Calculated properties

compound, symmetry, system, functional, result
OV₃(201) slab, C2/m, -, r2SCAN meta-GGA, surface energy per unit area 2.17 J/m2
B₅Ni₆(100) slab, Pnma, slab: large, r2SCAN meta-GGA, adsorption energy E_ads of N at the r2SCAN level -0.82 eV; adsorption energy E_ads of O at the r2SCAN level -0.63 eV; difference in adsorption energies (N minus O) at the r²SCAN level -0.18 eV
skutterudite Ge₃Rh₂Se₃, -, -, HSE06 hybrid DFT, calculated direct band gap 0.99 eV; calculated Eg^SOC 0.97 eV
LaNiGa, P21/c, -, r2SCAN meta-GGA, modulus of rigidity (G) 25 GPa; modulus of elasticity 66 GPa
AlO₃Pm, Pnma, -, r2SCAN meta-GGA, average volume per atom 10.5 Å3/atom
C₂₀GeN₄₀Zn₁₉, P1, -, r2SCAN meta-GGA, volumetric mass density 3.36 g/cm³; energy above the lowest-energy combination of other phases 30 meV per atom; cohesive energy (E_coh) 4.82 eV/atom
FeN₂W(10-10) slab, P6₃/mmc, -, r2SCAN meta-GGA, surface energy per unit area 2.60 J/m2
AuCdPd₂, P4/mmm, -, r2SCAN meta-GGA, formation energy from the elements -0.35 eV/atom
GeScTe₃, R-3, -, HSE06 hybrid DFT, calculated direct band gap 1.56 eV; calculated Eg^SOC 0.83 eV
LBO (LiB3O5), Pna21, -, r2SCAN meta-GGA, bulk elastic modulus 88 GPa
Al₂Ru₃Ti₆Zn, I4/mmm, -, r2SCAN meta-GGA, volumetric mass density 6.51 g/cm³; energy above the lowest-energy combination of other phases 141 meV per atom; cohesive energy (E_coh) 5.11 eV/atom; DOS at the Fermi level 0.69 per eV per atom
FeNZr₃(130) slab, Cmcm, -, r2SCAN meta-GGA, surface energy per unit area 1.77 J/m2